Simulation summary

Crystal; System; Method; Remark; Bader charge of the reacting Ru atom at the transition state [e]; Bader charge of the reacting O atom at the transition state [e]; Bader charge of the reacting Al atom at the transition state [e]; Bader charge of the reacting C atom at the transition state [e]
clean (0001) facet of Ru; "reaction [C2H3O2]* + AlMe3 → Me* + [C2H3O2]AlMe2* (AlMe3 = trimethylaluminium) at a full inhibitor layer of acetic acid (bound by AcOH → C2H3O2* + ½ H2; 7.6 per nm²), less one molecule per cell,, lateral cell area: 1.57 nm²"; r2SCAN+rVV10; an unconfirmed saddle; 0.08; -1.23; 2.35; -0.83